1. HfZrTiNi4AsP3 (space group #6): HSE06 (remark: doubtful: it includes the strain energy of another functional's geometry) ΔE_mix vs. Pm HfZrTiNi4As4 and Pm HfZrTiNi4P4 -11.36 meV/atom